First-principles data

r²SCAN with independent particles and r²SCAN's gap, at long wavelengths predicts that GeSbAs (Pnma) (gap: own, wavelength: 589, thickness: 500) has a long-wavelength refractive index (IPA) of 4.42 and a zero-frequency birefringence at the independent-particle level of 0.496.
r²SCAN+rVV10 with independent particles and r²SCAN+rVV10's gap, at long wavelengths gives CsScSe2 (R-3m) (gap: own, wavelength: 589, thickness: 500) a long-wavelength refractive index (IPA) of 2.54 and a zero-frequency birefringence at the independent-particle level of 0.134.
r²SCAN+rVV10 with independent particles and HSE06's gap, at long wavelengths predicts that MgBe2Cl6 (C2) (gap: HSE06, wavelength: 589, thickness: 500) has a long-wavelength refractive index (IPA) of 1.68 and a zero-frequency birefringence at the independent-particle level of 0.007.
r²SCAN with independent particles and r²SCAN's gap, at long wavelengths predicts that the gallium aluminum antimonide GaAlSb2 (P3m1) (gap: own, wavelength: 589, thickness: 500) has a long-wavelength refractive index (IPA) of 3.52 and a zero-frequency birefringence at the independent-particle level of 0.012.
r²SCAN with independent particles and HSE06's gap, at long wavelengths predicts that the cesium hafnium fluoride Cs2HfF6 (P-3m1) (gap: HSE06, wavelength: 589, thickness: 500) has a long-wavelength refractive index (IPA) of 1.51 and a zero-frequency birefringence at the independent-particle level of 0.016.
r²SCAN with independent particles and HSE06's gap, at long wavelengths gives CsNb2HO5 (Pna2_1) (gap: HSE06, wavelength: 589, thickness: 500) a long-wavelength refractive index (IPA) of 2.10 and a zero-frequency birefringence at the independent-particle level of 0.043.
r²SCAN with independent particles and HSE06's gap, at long wavelengths predicts that SrHg(SCN)4 (I222) (gap: HSE06, wavelength: 589, thickness: 500) has a long-wavelength refractive index (IPA) of 1.93 and a zero-frequency birefringence at the independent-particle level of 0.519.
r²SCAN with independent particles and G0W0's gap, at long wavelengths gives the silver magnesium fluoride AgMgF5 (C2/c) (gap: G0W0, wavelength: 589, thickness: 500) a long-wavelength refractive index (IPA) of 1.63 and a zero-frequency birefringence at the independent-particle level of 0.318.
r²SCAN+rVV10 with independent particles and HSE06's gap, at long wavelengths gives cotunnite-type SrCl2 (Pnma) (gap: HSE06, wavelength: 589, thickness: 500) a long-wavelength refractive index (IPA) of 1.77 and a zero-frequency birefringence at the independent-particle level of 0.006. In experiments on SrCl2 (Fm-3m), the refractive index is 1.6.
r²SCAN with independent particles and HSE06's gap, at long wavelengths gives the sodium tin iodide Na2SnI4 (C2/m) (gap: HSE06, wavelength: 589, thickness: 500) a long-wavelength refractive index (IPA) of 2.20 and a zero-frequency birefringence at the independent-particle level of 0.212.
r²SCAN with independent particles and HSE06's gap, at long wavelengths predicts that the thallium niobium tungsten oxide TlNbWO6 (Ima2) (gap: HSE06, wavelength: 589, thickness: 500) has a long-wavelength refractive index (IPA) of 2.20 and a zero-frequency birefringence at the independent-particle level of 0.123.
r²SCAN with independent particles and HSE06's gap, at long wavelengths predicts that CsBeAs (Imma) (gap: HSE06, wavelength: 589, thickness: 500) has a long-wavelength refractive index (IPA) of 2.38 and a zero-frequency birefringence at the independent-particle level of 0.402.